At the HSE06 on r2SCAN+rVV10 geometries level, rutile-structured TiO2 with 2 lanthanum substituted for titanium and 2 interstitially incorporated lithium per 8 formula units (most stable of the configurations tested, unstressed, P1 space group) (remark: not checked against measurements; the rutile cell is partly reconstructed) shows a theoretical band gap of 4.62 eV. According to HSE06-D3(BJ)//r2SCAN+rVV10, the reaction O-H* + Hf(NMe2)4 → O-Hf(NMe2)3* + HNMe2 (first ligand exchange) on hydroxylated monoclinic HfO2(-111), with 2.3 terminal OH, 2.3 bridging OH and 2.3 H2O per nm² (1.31 nm² cell) (remark: not checked against measurements; includes a rearrangement of the surface) has an adsorption energy before reaction (negative if bound) of -1.88 eV.